DFT results

Compound; Space group; System; Functional; Remark; Surface energy [J/m²]; measured
Hf3TaMn4; P4/mmm, No. 123; (110)-oriented surface, 6.6-Å-thick slab; PBEsol; -; 2.53; -
RuInO4; P2/c, No. 13; (010)-oriented surface, 11.4-Å-thick slab; MACE-MPA-0 (machine-learned potential); not the ground state; 0.66; -
Zr2Mo3Ge4; P21/c; (100) surface, 12.8 Å film; HSEsol; doubtful: it includes the strain energy of another functional's geometry; 1.88; -
GaAs; P4_2/mnm, No. 136; (100)-oriented surface, 17.3-Å-thick slab; HSE06; -; 0.43; GaAs (F-43m): surface energy 0.87 J/m² ((110) face, fracture energy, fracture experiments)
Ti5Co; P6_3/mmc, No. 194; (10-10)-oriented surface, 4.7-Å-thick slab; MEAM (force field); -; 2.58; -
RhCu5Al6; Cmmm; (010) surface, 6.3 Å film; HISS; doubtful: it includes the strain energy of another functional's geometry; 1.23; -
SrCoAsO6; P312, No. 149; (11-20)-oriented surface, 4.9-Å-thick slab; GAM; doubtful: it includes the strain energy of another functional's geometry; 0.41; -
Ba2PdAu6Si; R-3m, No. 166; (11-20)-oriented surface, 9.9-Å-thick slab; SevenNet-l3i5 (machine-learned potential); -; 0.54; -
Ir2AuZn3; P4/mmm, No. 123; (110)-oriented surface, 8.7-Å-thick slab; PBEsol; -; 1.65; -
Sr2PdZn; R3m, No. 160; (11-20)-oriented surface, 8.8-Å-thick slab; SevenNet-0 (machine-learned potential); -; 0.41; -
TiVN; P2_1/c, No. 14; (100)-oriented surface, 10.0-Å-thick slab; r²SCAN; -; 3.02; -
MoPt5Cu4; P4/mmm; (110) surface, 7.8 Å film; PBEsol; -; 2.31; -